Calculated properties

B2 F8 V1 [C2/m, no. 12] | TASK | net spin moment: 0.27 μB per atom
As1 Au1 [P4/nmm, no. 129], lattice parameters set to InAs values | r2SCAN+rVV10 | lowest zone-center optical phonon frequency (negative if imaginary): -58.66 cm^-1